Computed values

crystal, symmetry, case, theory, remark, result
"Ti–O bond scission in Ti(OH)3-OTi(OH)3, a molecular model of TiO2, via acidic hydrolysis with H3O⁺ in water", -, "3 additional explicit water molecules, 1 M etchant, hydrolysis", PBE0-D3(BJ)/SMD//B3LYP-D4, "this method missed its lab check; the change with temperature is unreliable; the metal has fewer neighbors than in many solids, so may react far more easily than its film; the metal may hold too few waters; ωB97M-V's barriers on metals are below measured ones; forms with a further bridge, which can be much lower, were left out", "log10 of the Eyring rate per bond in s⁻¹ (80 °C, 1 mol/L of etchant) 4.2; log10 of the Eyring rate per bond in s⁻¹ (160 °C, 1 mol/L of etchant) 3.6"
CH2NH2 adsorbed on the (010) surface of NiSi with mixed Ni/Si termination (lattice parameters b < a < c), -, -, optB88-vdW//rev-vdW-DF2, the same calculation in rev-vdW-DF2 missed its lab check, "formation energy (against CH4(g), NH3(g) and H2(g)) -0.31 eV"
gas-phase dissociative electron attachment e⁻ + MoCl3(NCMe) → MoCl2(NCMe)⁻ + Cl, -, NCMe: acetonitrile, ωB97M-V//ωB97X-D3(BJ), not checked against measurements; a ground state's spin is unsure, thermochemical threshold energy at 0 K 1.32 eV
Ru(CH2CHCHCH2)* → Ru(CH2CHCHCH)* + H* on Ru(0001) precovered with 11.8 O/nm², -, in-plane cell area 1.02 nm², rev-vdW-DF2, "this method missed its lab check on clean surfaces' barriers; the barrier may be too high, as the path starts above the reactants' lowest state; it binds differently on the clean surface", "energy of the transition state less that on the clean surface, both relative to the gas 1.80 eV"
conversion of the ring species cyclo[CH2CH2CH2CH2CH2CH2CHCH]* to cyclo[CH2CH2CH2CHCH2CH2CHCH]* with release of H* onto Rh(211), -, -, harmonic transition-state theory on rev-vdW-DF2, this method missed its lab check on barriers, "log10 of the forward rate constant in s⁻¹ (200 °C) 7.5; log10 of the forward rate constant in s⁻¹ (300 °C) 8.3; log10 of the forward rate constant in s⁻¹ (400 °C) 8.9; log10 of the backward rate constant in s⁻¹ (300 °C, per site at unit coverages) 7.3; log10 of the reaction probability per collision from the gas (300 °C) 0.0"
a-ZrO2, -, "reaction Zr-O + HCl → Zr-Cl + H-O of one molecule with one Zr-O bond, for cleavage of one 2 Å bond selected for a low transition-state energy, where the attacked Zr has 6 O neighbors and the departing O has 2 Zr neighbors, with an Zr–O–Zr angle of 146°", r²SCAN+rVV10, this method missed its lab check on reaction energies; a learned potential made the glass; other bonds change too; the search is unsure in glasses with a metal; the molecule falls apart with next to no barrier; the attacked bond doesn't fully break, "free energy of reaction (each gas at 1 bar, 25 °C) 0.14 eV; free energy of reaction (each gas at 1 bar, 400 °C) 0.77 eV; free energy of reaction (each gas at 1 bar, 900 °C) 1.58 eV"
F-for-O substitution in amorphous In-Zn oxide with 1 In to every 1 Zn, -, "site: O, original neighbors: Zn 1.93 Å, Zn 1.95 Å, In 2.05 Å, Zn 2.18 Å", HSE06, a learned potential made the glass; not checked against measurements; one site in one model, "reaction energy of filling the O vacancy (negative if favourable) (from ½F2, charge 0 when empty and +1 when filled, Fermi level at the conduction band minimum) -4.14 eV; reaction energy of filling the O vacancy (negative if favourable) (from ½F2, charge +2 when empty and +1 when filled, Fermi level at the conduction band minimum) -3.71 eV"
the gas-phase reaction Fe(dmap)2 + H2O → Fe(OH)(dmap) + Hdmap, -, dmap: 1-dimethylamino-2-propoxo, transition-state theory on r²SCAN-D4//PBE0-D3(BJ), not checked against measurements; the saddle lies below the separated products; a ground state's spin is unsure; the reactants first form a complex; the barrier from the reactants' complex may be much higher, log10 of the rate per molecule in s⁻¹ under 100 Pa of the co-reactant (200 °C) 3.8; log10 of the rate per molecule in s⁻¹ under 100 Pa of the co-reactant (300 °C) 4.3; log10 of the rate per molecule in s⁻¹ under 100 Pa of the co-reactant (400 °C) 4.0
CuI, P63mc, -, r²SCAN+rVV10//rev-vdW-DF2, not checked against measurements, harmonic free energy of formation at 200 °C (from solid Cu and I2 gas at 1 bar) -0.223 eV/atom; harmonic free energy of formation at 300 °C (from solid Cu and I2 gas at 1 bar) -0.192 eV/atom; harmonic free energy of formation at 400 °C (from solid Cu and I2 gas at 1 bar) -0.162 eV/atom
SiO2 on Si(001) (model 2), -, Si atom (bonded to 4 Si at 2.33 to 2.48 Å; 2.6 Å from the defect's centre; 3.6 Å into the Si from the interface) at interstitial H (charge -1; 2.5 Å into the Si from the interface) in a stack, HSE06 ΔSCF, atoms' shifts narrowly missed their lab check; one small model of the interface; the frozen core made Si's shifts 12% too large in test molecules, core-level Si 2p binding-energy shift (relative to the same atom without the defect) -0.83 eV
"bare α-quartz SiO2(0001), closed by siloxane bridges", -, "band of the rock of CH3 bonded to N (mixed with the rock of CH3 bonded to C; rock of CH2 bonded to C and N; the lower in wavenumber of 2 such; 7 modes per cell) at the reacting site after the step Hf(NEtMe)4 → Hf(NEtMe)3* + NEtMe*, 1.4 nm² cell", r²SCAN+rVV10, such values missed their lab check in r2SCAN+rVV10; the product may have lower forms, harmonic wavenumber (intensity-weighted mean) 1118 cm-1; harmonic wavenumber with D in place of H 889 cm-1
initially clean Ir(111) after adsorption of 11.8 I atoms per nm², -, "reaction I(g) → I(surface), surface area of 0.76 nm² per cell", r²SCAN+rVV10, "this method missed its lab check; a rebuilt layer, which a real surface needn't reach", mean reaction energy (from zero up to this coverage) -2.12 eV
wurtzite GaN, -, "Cu_Ga center, charge 0, spin 1, about Cs symmetry, nucleus: Ga with 4 N at 1.94 to 1.96 Å, 3.23 Å from the atom with the most spin", HSE06, the isotropic part lacks core polarization, principal ⁶⁹Ga hyperfine value (smallest in size) -17.9 MHz; principal ⁶⁹Ga hyperfine value (middle in size) -20.8 MHz; principal ⁶⁹Ga hyperfine value (largest in size) -22.0 MHz
wurtzite AlN, P63mc, "O on N's site, charge +1", r2SCAN, -, on-site force constant of O (softest direction) 13.0 eV/Å²; on-site force constant of O (intermediate direction) 13.2 eV/Å²; on-site force constant of O (stiffest direction) 13.2 eV/Å²
monoclinic ZnGaInO4, "P2/m, No. 10", "(Ga_Zn–Zn_Ga) defect complex, ordered cation distribution, stable (not metastable) configuration for each charge state", HSEsol, not checked against measurements, lowest principal value of the elastic dipole (positive if it expands the crystal) (charge 0) -1.3 eV; middle principal value of the elastic dipole (positive if it expands the crystal) (charge 0) 0.8 eV; highest principal value of the elastic dipole (positive if it expands the crystal) (charge 0) 1.6 eV
clean p(2×2)-reconstructed Si(100) surface with asymmetric (buckled) dimers after uptake of 1.7 HF/nm², -, surface area of 1.18 nm² per cell, HSE06//r²SCAN+rVV10, r2SCAN+rVV10 missed its lab check on level shifts, shift of the vacuum level from the unmodified surface (against the potential deep in the slab) 0.23 eV
cubic BAs, F-43m, "interstitial F, charge +1", r2SCAN, "rough, as an atom is too loosely held to be harmonic; its structure depends on the supercell's size", stretching force constant between F and B (the nearest B) 12.4 eV/Å²; stretching force constant between F and As (the nearest As) 7.7 eV/Å²; stretching force constant between F and As (the 2nd nearest As) 5.3 eV/Å²; stretching force constant between F and B (the 2nd nearest B) 2.7 eV/Å²; stretching force constant between F and B (the 3rd nearest B) 2.4 eV/Å²
La2Ni2Zn, Immm, "r2SCAN structure, axes a < b < c", r²SCAN+SOC + Boltzmann transport with a constant relaxation time, the same calculation in r2SCAN missed its lab check on Hall coefficients for a constant mean free path; a component's sign depends on the scattering that is assumed, ordinary weak-field Hall coefficient at 295 K (negative if electron-like) (field along a) 3.13 ×10⁻¹⁰ m³/C; ordinary weak-field Hall coefficient at 295 K (negative if electron-like) (field along b) 4.85 ×10⁻¹⁰ m³/C; ordinary weak-field Hall coefficient at 295 K (negative if electron-like) (field along c) 4.53 ×10⁻¹⁰ m³/C; ordinary weak-field Hall coefficient at 295 K (negative if electron-like) (averaged over directions) 4.17 ×10⁻¹⁰ m³/C
8-formula-unit anatase TiO2 supercell with 1 Te substituted for Ti, -, fully relaxed, PBEsol, the same calculation in r2SCAN+rVV10 missed its lab check; these methods wrongly put other TiO2 phases below rutile, energy relative to the rutile phase -17.5 meV per formula unit
AlCl adsorbed on the Al/Ni-terminated NiAl(110) surface, -, -, rev-vdW-DF2, this method missed its lab check, "adsorption energy (negative if bound) -2.33 eV; formation energy (against Al(s), HCl(g) and H2(g)) -1.94 eV"
the aqueous cleavage of the P-O bond of PO(OH)2-OPO(OH)2 (a cluster model of phosphosilicate glass) by HF2⁻, -, "3 further explicit waters, etchant at 1 mol/L, associative path", r²SCAN-D4/SMD//B3LYP-D4, this method missed its lab check, "Gibbs energy barrier at 25 °C (largest rise from the reactants or any minimum reached first) 91.6 kJ/mol; log10 of the Eyring rate per bond in s⁻¹ (25 °C, 1 mol/L of etchant) -3.3"
"Al/Ta co-substituted Pca2₁ HfO2 (Al on 12.5% of cation sites, Ta on 12.5% of cation sites)", -, "zero external stress, single Hf24Al4Ta4O64 SQS cell, concerted ferroelectric switching via tetragonal geometry", r²SCAN+rVV10, "the tetragonal structure is no minimum here, so the path may pass by others", mean travel of the anions relative to the cations 0.361 Å; effective charge of an anion over its travel -1.93 e
amorphous indium gallium zinc oxide with an atomic ratio of In:Ga:Zn = 4:1:1, -, "O atom (bonded to 3 In and 1 Ga at 2.00 to 2.21 Å), defect-free, melt-quenched sample 3", r2SCAN, such values missed their lab check; a learned potential made the glass, quadrupole coupling C_Q of ¹⁷O 2.59 MHz; field-gradient asymmetry η 0.43
a free-standing (001) film of 6 cation layers cut from polar orthorhombic (Pca21) HfO2, -, "polar axis c, 1×2 cell, with 2 × (OH⁻ added on the positive face and H⁺ added on the negative face), doped with 2 Nd for Hf and 1 O vacancy per 52 Å² cell, dopants in the outermost cation layer at the polarization's positive face", one-shot HSE06 on r²SCAN+rVV10 orbitals and geometries, not checked against measurements, solution energy (taking up hexagonal Nd2O3 and giving off monoclinic HfO2) -0.627 eV per Nd
initially unpassivated InP(110) with fluorine adsorbed to an areal density of 2.7 atoms/nm², -, "removal of one surface atom as PF3(g), surface area of 1.47 nm² per cell", r²SCAN+rVV10, "not checked against measurements; a rebuilt layer, which a real surface needn't reach; an upper bound", "removal energy (at the easiest site found, with any ligands taken from the surface) 1.71 eV"
"H-transfer step from adsorbed CH2C to the Pt(111) surface, CH2C* → CHC* + H*", -, -, rev-vdW-DF2, -, C-H distance in the transition state (breaking bond) 1.70 Å; magnitude of the transition state's imaginary frequency (rigid slab) 876 cm-1; net Bader charge on the adsorbate in the transition state -0.17 e; zero-point correction to the forward barrier -0.21 eV
near-interface Si dangling bond with three O back-bonds at SiO2/Si-strained Si0.75Ge0.25(001), -, "3.6 Å into the amorphous SiO2 from interface 2, total charge 0, reaction: Si-H + HCl → Si-Cl + H2", RPBE, one path at one site in one model; not checked against measurements, forward barrier 1.46 eV; reverse barrier 1.86 eV; reaction energy (final less initial state) -0.40 eV
amorphous indium gallium zinc oxide with an atomic ratio of In:Ga:Zn = 3:1:2, -, "O atom (of a hydroxyl; neighbours Zn at 1.99 Å (which has 5 O), In at 2.21 Å (6 O), In at 2.45 Å (6 O); H at 0.967 Å; 0.97 Å from the defect) at interstitial H (charge +1; as a hydroxyl; nearest metals Zn at 2.5 Å, Ga at 2.5 Å, In at 2.6 Å, In at 2.8 Å and In at 2.9 Å), broadening of 1 eV, energy axis shifted so the ZnO peak matches experiment", r²SCAN with a full core hole, not checked against measurements; a learned potential made the glass, peak cross-section of the O K-edge absorption (1st of 3 peaks) 1.61 Mb; peak cross-section of the O K-edge absorption (2nd of 3 peaks) 0.82 Mb; peak cross-section of the O K-edge absorption (3rd of 3 peaks) 0.47 Mb
interstitial oxygen in amorphous indium gallium zinc oxide (In:Ga:Zn = 3:1:1), -, "at a site where it rests at charge 0 as a peroxide ion, with O bonded to In at 2.23 Å, In at 2.26 Å, and O bonded to In at 2.08 Å, Ga at 2.14 Å, Fermi level at the conduction band minimum, against ½O2", HISS, "a learned potential made the glass; not checked against measurements, and a related check on crystals missed; one site in one model", formation energy (charge 0) 0.45 eV; formation energy (charge -2) -0.85 eV
gas-phase negative ion formation via e⁻ + LuCl2 → LuCl⁻ + Cl, -, -, B2GP-PLYP-D3(BJ)//ωB97X-D3(BJ), not checked against measurements, thermochemical threshold energy at 0 K 4.15 eV
Nb substituting for one W atom at a depth of 4.4 Å in W(110), -, -, rev-vdW-DF2, -, height of Nb above the clean surface's top atoms -4.41 Å; displacement of Nb from the lattice site 0.01 Å; distance from Nb to the nearest W 2.76 Å; Bader charge of Nb 0.70 e; largest displacement of a host atom 0.02 Å
pristine monoclinic HfO2(-111), -, "one impact of a neutral 25 eV Cl atom, incident along the normal, on a line that passes 0.80 Å from O 1.2 Å below the top and 1.59 Å from Hf 1.2 Å below the top, slab at 0 K, at the moment of the greatest force on the projectile", r²SCAN molecular dynamics, "one trajectory, not a mean", "force on the projectile 28.6 eV/Å; distance from the projectile to the nearest O atom 1.50 Å; depth of the projectile (below the host's highest atom, negative above it) 0.39 Å; kinetic energy of the projectile 7.26 eV"